First-principles data

formula, symmetry, functional, N(E) within ~0.4 eV of EF [states/eV per atom]
Pt₂VTa, Fmmm, OFR2, 0.736